## 4H-carborundum (P63mc), Li_i, 4H, q = +1, without phonon-carrier scattering, n_def = 1×10²⁰ cm⁻³
r2SCAN + T-matrix and Boltzmann transport results
remark: this method missed its lab check on dopants that give free carriers; the defect's scattering is probably a little low
mean defect-induced phonon scattering rate at 2 THz: 0.038 ns⁻¹
mean defect-induced phonon scattering rate at 3 THz: 0.18 ns⁻¹
mean defect-induced phonon scattering rate at 4 THz: 0.56 ns⁻¹
mean defect-induced phonon scattering rate at 6 THz: 3.0 ns⁻¹
mean defect-induced phonon scattering rate at 8 THz: 17 ns⁻¹
mean defect-induced phonon scattering rate at 12 THz: 63 ns⁻¹

## AlSb (F-43m), interstitial Ni, neutral, 1e20 defects/cm³
r2SCAN + T-matrix and Boltzmann transport results
remark: this method missed its lab check
mean defect-induced phonon scattering rate at 0.5 THz: 0.034 ns⁻¹
mean defect-induced phonon scattering rate at 1 THz: 0.94 ns⁻¹
mean defect-induced phonon scattering rate at 1.5 THz: 18 ns⁻¹
mean defect-induced phonon scattering rate at 2 THz: 58 ns⁻¹
mean defect-induced phonon scattering rate at 3 THz: 52 ns⁻¹

## alpha-Al2O3 (R-3c), Ba on Al's site, charge -1, Ba relaxed off the site, no free-carrier scattering, 1e20 defects/cm³
PBEsol (partly with r2SCAN force constants) + T-matrix and Boltzmann transport results
remark: the same calculation in r2SCAN missed its lab check on dopants that give free carriers; the defect's scattering is probably a little low
mean defect-induced phonon scattering rate at 2 THz: 3.4 ns⁻¹
mean defect-induced phonon scattering rate at 3 THz: 46 ns⁻¹
mean defect-induced phonon scattering rate at 4 THz: 410 ns⁻¹
mean defect-induced phonon scattering rate at 6 THz: 150 ns⁻¹
mean defect-induced phonon scattering rate at 8 THz: 180 ns⁻¹
mean defect-induced phonon scattering rate at 12 THz: 260 ns⁻¹

## wurtzite zinc monoxide (P63mc), oxygen vacancies, charge state +2, free-carrier scattering neglected, defect concentration 1 × 10²⁰ cm⁻³
HSE06 (partly with r2SCAN force constants) + T-matrix and Boltzmann transport results
remark: the same calculation in r2SCAN missed its lab check on dopants that give free carriers; the defect's scattering is probably a little low; the longest shear waves are probably too slow; a lower structure may have been missed; this charge state may not be the stable one
mean defect-induced phonon scattering rate at 0.5 THz: 0.10 ns⁻¹
mean defect-induced phonon scattering rate at 1 THz: 1.4 ns⁻¹

## 3C-gallium monophosphide, O_i, charge state -2, free-carrier scattering neglected, defect concentration 1 × 10²⁰ cm⁻³
r2SCAN + T-matrix and Boltzmann transport results
remark: this method missed its lab check on dopants that give free carriers; the defect's scattering is probably a little low
mean defect-induced phonon scattering rate at 0.5 THz: 0.023 ns⁻¹
mean defect-induced phonon scattering rate at 1 THz: 0.42 ns⁻¹
mean defect-induced phonon scattering rate at 1.5 THz: 2.9 ns⁻¹
mean defect-induced phonon scattering rate at 2 THz: 18 ns⁻¹
mean defect-induced phonon scattering rate at 3 THz: 90 ns⁻¹

## zincblende aluminum monophosphide (F-43m), Cu_i, charge state +1, free-carrier scattering neglected, defect concentration 1 × 10²⁰ cm⁻³
HSE06 (partly with r2SCAN force constants) + T-matrix and Boltzmann transport results
remark: the same calculation in r2SCAN missed its lab check on dopants that give free carriers; the defect's scattering is probably a little low
mean defect-induced phonon scattering rate at 1 THz: 0.27 ns⁻¹
mean defect-induced phonon scattering rate at 1.5 THz: 2.4 ns⁻¹
mean defect-induced phonon scattering rate at 2 THz: 25 ns⁻¹
mean defect-induced phonon scattering rate at 3 THz: 100 ns⁻¹
mean defect-induced phonon scattering rate at 4 THz: 82 ns⁻¹
mean defect-induced phonon scattering rate at 6 THz: 69 ns⁻¹

## beta-gallium sesquioxide (C2/m), In_Ga, octahedral Ga site, neutral charge state, defect concentration 1 × 10²⁰ cm⁻³
PBEsol (partly with r2SCAN force constants) + T-matrix and Boltzmann transport results
remark: the same calculation in r2SCAN missed its lab check; the longest shear waves are probably too slow
mean defect-induced phonon scattering rate at 1 THz: 0.15 ns⁻¹

## ZB indium monophosphide, Ti_In, charge state +1, free-carrier scattering neglected, defect concentration 1 × 10²⁰ cm⁻³
r2SCAN + T-matrix and Boltzmann transport results
remark: this method missed its lab check on dopants that give free carriers; the defect's scattering is probably a little low
mean defect-induced phonon scattering rate at 0.5 THz: 0.056 ns⁻¹
mean defect-induced phonon scattering rate at 1 THz: 1.4 ns⁻¹
mean defect-induced phonon scattering rate at 1.5 THz: 11 ns⁻¹
mean defect-induced phonon scattering rate at 2 THz: 35 ns⁻¹
mean defect-induced phonon scattering rate at 3 THz: 88 ns⁻¹

## cubic GaAs, Br incorporated on the As sublattice, [defect] = 1×10²⁰ cm⁻³, q = +2, ignoring scattering from mobile carriers
PBEsol (partly with r2SCAN force constants) + T-matrix and Boltzmann transport results
remark: the same calculation in r2SCAN missed its lab check on dopants that give free carriers; the defect's scattering is probably a little low
mean defect-induced phonon scattering rate at 0.5 THz: 0.065 ns⁻¹
mean defect-induced phonon scattering rate at 1 THz: 1.4 ns⁻¹
mean defect-induced phonon scattering rate at 1.5 THz: 14 ns⁻¹
mean defect-induced phonon scattering rate at 2 THz: 35 ns⁻¹
mean defect-induced phonon scattering rate at 3 THz: 54 ns⁻¹
mean defect-induced phonon scattering rate at 4 THz: 100 ns⁻¹

## ZB indium monoarsenide, Sb_In, charge state +2, free-carrier scattering neglected, defect concentration 1 × 10²⁰ cm⁻³
HSE06 (partly with r2SCAN force constants) + T-matrix and Boltzmann transport results
remark: the same calculation in r2SCAN missed its lab check on dopants that give free carriers; the defect's scattering is probably a little low
mean defect-induced phonon scattering rate at 0.5 THz: 0.012 ns⁻¹
mean defect-induced phonon scattering rate at 1 THz: 0.31 ns⁻¹
mean defect-induced phonon scattering rate at 1.5 THz: 20 ns⁻¹
mean defect-induced phonon scattering rate at 2 THz: 37 ns⁻¹

## wurtzite GaN (P63mc), interstitial Zn, charge +2, no free-carrier scattering, 1e20 defects/cm³
HSE06 (partly with r2SCAN force constants) + T-matrix and Boltzmann transport results
remark: the same calculation in r2SCAN missed its lab check on dopants that give free carriers; the defect's scattering is probably a little low
mean defect-induced phonon scattering rate at 1 THz: 0.12 ns⁻¹
mean defect-induced phonon scattering rate at 1.5 THz: 0.75 ns⁻¹
mean defect-induced phonon scattering rate at 2 THz: 3.4 ns⁻¹
mean defect-induced phonon scattering rate at 3 THz: 84 ns⁻¹
mean defect-induced phonon scattering rate at 4 THz: 110 ns⁻¹
mean defect-induced phonon scattering rate at 6 THz: 110 ns⁻¹

## w-aluminium nitride, Ni_Al, charge q = 0, 2S = 3, n_def = 1×10²⁰ cm⁻³
HSE06 (partly with r2SCAN force constants) + T-matrix and Boltzmann transport results
remark: the same calculation in r2SCAN missed its lab check; leaves out scattering by the defect's spin or reorientation
mean defect-induced phonon scattering rate at 2 THz: 0.26 ns⁻¹
mean defect-induced phonon scattering rate at 3 THz: 1.9 ns⁻¹
mean defect-induced phonon scattering rate at 4 THz: 11 ns⁻¹
mean defect-induced phonon scattering rate at 6 THz: 180 ns⁻¹
mean defect-induced phonon scattering rate at 8 THz: 68 ns⁻¹
mean defect-induced phonon scattering rate at 12 THz: 71 ns⁻¹